Crystal, Space group, System, Functional, Remark, Isotropic part of the ⁸⁹Y hyperfine tensor [MHz], ⁸⁹Y uniaxial hyperfine constant (A∥ − a_iso)/2 [MHz]
cubic Y2O3, Ia-3, "Al on Y's site next to N on O's site, charge +2, spin 1/2, on the Y site with 6 O at a mean 2.28 Å, about C1 symmetry, nucleus: Y with 6 O at 2.19 to 2.54 Å, 3.47 Å from the atom with the most spin", hybrid DFT (HSE06), the isotropic part lacks core polarization, -4.53, -0.73